Calculated properties

r²SCAN+rVV10 predicts that ordered Cs$_{2.5}$K$_{0.5}$Bi in P-6m2 has a d$_{NN}$(Cs–Bi) of 3.75 angstrom, a d$_{NN}$(K–Bi) of 3.75 angstrom and a distance between nearest cesium atoms of 3.91 angstrom.
DFT-r2SCAN predicts that Fe3Ir3Ga2 in Pmmm has a distance between nearest iron atoms of 2.55 angstrom, a d$_{NN}$(Ir–Ga) of 2.57 angstrom and a d$_{NN}$(Fe–Ir) of 2.58 angstrom.